formula & system & theory & remark & result \\
\hline
Br_Mo in Mo(111) (site depth 0.7 Å) & optimized geometry has Br off its nominal site & BEEF-vdW on rescaled rev-vdW-DF2 geometries & the same calculation in rev-vdW-DF2 missed its lab check on pure metals & reaction energy for substituting Br for Mo, consuming HBr(g) and yielding ½ H2(g) and Mo(s) -1.00 eV; ΔE_seg (this site minus the equivalent site at 5.2 Å depth) -5.17 eV \\
Co/Si-terminated CoSi(100) with one Si atom 4.4 Å below the surface replaced by Cu & - & RPBE on rescaled rev-vdW-DF2 geometries & the same calculation in rev-vdW-DF2 missed its lab check on pure metals; the clean slab may be magnetic & ΔE_sub (Cu from Cu(s), Si to Si(s)) 1.62 eV \\
one Ni atom in W(100) (substitutional site, top surface layer) & - & r2SCAN+rVV10 on rescaled rev-vdW-DF2 geometries & the same calculation in rev-vdW-DF2 missed its lab check on pure metals & energy of substituting an atom from ferromagnetic solid nickel for tungsten, with the removed atom going to solid tungsten -0.48 eV; ΔE_seg (this site minus the equivalent site at 4.6 Å depth) -1.82 eV \\
P_Ru in Ru(10-10) (site depth 4.6 Å) & - & r2SCAN+rVV10 on rescaled rev-vdW-DF2 geometries & the same calculation in rev-vdW-DF2 missed its lab check on pure metals & P-on-Ru defect formation energy E_f (chemical potentials: gas-phase PH3 − 3/2 H2 for P, elemental solid for Ru) 0.46 eV \\
single P_Si defect 6.1 Å beneath the Si-terminated CoSi2(111) surface & - & RPBE on rescaled rev-vdW-DF2 geometries & the same calculation in rev-vdW-DF2 missed its lab check on pure metals; the thin clean slab is slightly more stable with its upper planes slid & P-on-Si defect formation energy E_f (chemical potentials: gas-phase PH3 − 3/2 H2 for P, elemental solid for Si) 0.26 eV \\
W in place of one Al atom in the top plane of the Al-terminated γ-TiAl(110) surface & indices of the four-atom cell & BEEF-vdW on rescaled rev-vdW-DF2 geometries & the same calculation in rev-vdW-DF2 missed its lab check on pure metals & ΔE_sub (W from W(s), Al to Al(s)) 1.99 eV; ΔE_seg (this site minus the equivalent site at 5.5 Å depth) 1.03 eV \\
substitutional H at the Cu site 1.0 Å below the Al-terminated θ-CuAl2(001) surface & H sits at the side of the vacancy, whose formation is included & rev-vdW-DF2 & this method missed its lab check on pure metals & substitution energy (H taken from gaseous ½ H2, Cu returned to solid Cu) 1.03 eV; ΔE_seg (this site minus the equivalent site at 3.5 Å depth) -0.43 eV \\
single Cu-for-Al substitution 4.1 Å under the mixed Al–Co termination of CoAl(110) & - & r2SCAN+rVV10 on rescaled rev-vdW-DF2 geometries & the same calculation in rev-vdW-DF2 missed its lab check on pure metals; the slab may have a lower magnetic state & ΔE_sub (Cu from Cu(s), Al to Al(s)) 1.99 eV \\
Ni substituted for one Mo atom 4.6 Å beneath the Mo/Si-terminated tetragonal MoSi2(110) surface & - & BEEF-vdW on rescaled rev-vdW-DF2 geometries & the same calculation in rev-vdW-DF2 missed its lab check on pure metals & energy of substituting an atom from ferromagnetic solid nickel for molybdenum, with the removed atom going to solid molybdenum 2.16 eV \\
Al/Ni-terminated NiAl(110) with one Ni atom 2.1 Å below the surface replaced by H & H sits at the side of the vacancy, whose formation is included & r2SCAN+rVV10 on rescaled rev-vdW-DF2 geometries & the same calculation in rev-vdW-DF2 missed its lab check on pure metals & substitution energy (H taken from gaseous ½ H2, Ni returned to ferromagnetic solid Ni) 1.40 eV; ΔE_seg (this site minus the equivalent site at 4.2 Å depth) -0.04 eV \\
single In_Si defect 3.2 Å beneath the Si-terminated Mo3Si(110) surface & - & BEEF-vdW on rescaled rev-vdW-DF2 geometries & the same calculation in rev-vdW-DF2 missed its lab check on pure metals & In-on-Si defect formation energy E_f (chemical potentials: gas-phase InH3 − 3/2 H2 for In, elemental solid for Si) 0.19 eV \\
Ni_Rh in Rh(110) (site depth 1.2 Å) & - & r2SCAN+rVV10 on rescaled rev-vdW-DF2 geometries & the same calculation in rev-vdW-DF2 missed its lab check on pure metals & energy of substituting an atom from ferromagnetic solid nickel for rhodium, with the removed atom going to solid rhodium 0.22 eV; ΔE_seg (this site minus the equivalent site at 5.2 Å depth) 0.01 eV \\
Mo in place of one Si atom in the top plane of the Si-terminated C49-TiSi2(021) surface & axes a < c < b & r2SCAN+rVV10 on rescaled rev-vdW-DF2 geometries & the same calculation in rev-vdW-DF2 missed its lab check on pure metals; the real surface would probably be partly covered by its own adatoms; metastable, as the impurity lies lower away from the site & ΔE_sub (Mo from Mo(s), Si to Si(s)) 2.04 eV; ΔE_seg (this site minus the equivalent site at 5.4 Å depth) 0.55 eV \\
Ga in place of one Si atom 3.1 Å below the Si-terminated PtSi(011) surface & axes b < a < c & RPBE on rescaled rev-vdW-DF2 geometries & the same calculation in rev-vdW-DF2 missed its lab check on pure metals & Ga-on-Si defect formation energy E_f (chemical potentials: gas-phase GaH3 − 3/2 H2 for Ga, elemental solid for Si) -1.31 eV; ΔE_seg (this site minus the equivalent site at 5.1 Å depth) 0.04 eV \\
F in place of one Ir atom 4.6 Å below the stepped Ir(211) surface & - & r2SCAN+rVV10 on rescaled rev-vdW-DF2 geometries & the same calculation in rev-vdW-DF2 missed its lab check on pure metals & reaction energy for substituting F for Ir, consuming HF(g) and yielding ½ H2(g) and Ir(s) 4.35 eV \\
one indium atom incorporated on the silicon sublattice in the outermost plane of the silicon-terminated (011) face of IrSi & b < a < c setting & RPBE on rescaled rev-vdW-DF2 geometries & the same calculation in rev-vdW-DF2 missed its lab check on pure metals & In-on-Si defect formation energy E_f (chemical potentials: gas-phase InH3 − 3/2 H2 for In, elemental solid for Si) -1.00 eV \\